{"formula": "the reaction Rh(acac)(cod)* → Rh(CH3C(O)CHC(CH2)O)(cod)* + H* on Rh(211) precovered with 11.2 H per nm²", "case": "1.78 nm² cell, acac: acetylacetonate, cod: 1,5-cyclooctadiene", "xc": "harmonic transition-state theory on r2SCAN+rVV10//rev-vdW-DF2", "remark": "the same calculation in rev-vdW-DF2 missed its lab check on clean surfaces' barriers; any barrier to entering the layer is left out; the slab's lower magnetic state isn't used; may be too fast, as any rise to the separated fragments isn't counted", "log10 of the reaction probability per collision from the gas (300 °C, if the layer doesn't block it)": 0.0}
{"formula": "RuOF₄* dissociation to RuOF₃* + F* on Si/Ru(0001) with 11.8 Si atoms/nm²", "case": "1.02 nm² surface supercell", "xc": "harmonic transition-state theory on optB88-vdW//rev-vdW-DF2", "remark": "the same calculation in rev-vdW-DF2 missed its lab check on clean surfaces' barriers; the layer has a lower arrangement that the search missed; the surface itself rearranges; may be too fast, as any rise to the separated fragments isn't counted; further bonds break past the saddle", "log10 of the reaction probability per collision from the gas (300 °C)": 0.0}
{"formula": "HCOOH* → HCO* + OH* on Mo(110) precovered with 10.7 O atoms/nm²", "case": "1.12 nm² surface supercell", "xc": "harmonic transition-state theory on RPBE//rev-vdW-DF2", "remark": "the layer has a lower arrangement that the search missed; the barrier may be far too high, as the path may not begin at the reactant's lowest pose; counts from the reactant's rearranged layer; the top may be too high, as its layer is in a higher form than the reactant's; any barrier to entering the layer is left out", "log10 of the reaction probability per collision from the gas (300 °C, if the layer doesn't block it)": -9.7}